First-principles data

RPBE predicts that lutetium fluoride (LuF$_{3}$) (P$\bar{3}$m1) has a calculated bandgap of 6.93 eV. GGA-PBEsol gives RuCoNiSi6 (Imm2) (+1.5% shear strain between [100] and [001]) a calculated bandgap of 0.00 eV.